Calculated properties

Task: estimate the r²SCAN+rVV10 result for CoCp2 adsorbed on fluorinated monoclinic ZrO2(-111), with 18.0 F per nm² (coverage 0.75 per nm², intact) (remark: the gap nearly closes, so it's sensitive to the cell and method; the surface is metastable, as it has a lower form; a bond of the surface opens).
Answer: minimum non-bonding separation of adsorbate H from surface Zr 3.23 Å, largest-magnitude change in Co-C bond length on adsorption (signed) -0.100 Å and largest change in C–C bond distance upon adsorption 0.022 Å